{"formula": "ZnGaInO4", "sg": "P2/m", "case": "v_Zn-v_Zn complex, Ga and Zn ordered in rows, charge -1, spin 1/2, about C1 symmetry, nucleus: In with 6 O at 2.07 to 2.30 Å, 3.9 Å from the atom with the most spin", "xc": "PBEsol on HSE06 geometries", "quadrupole coupling eQVzz/h of ¹¹⁵In [MHz]": -233, "net spin on the atom (in its Voronoi cell) [electrons]": 0.000}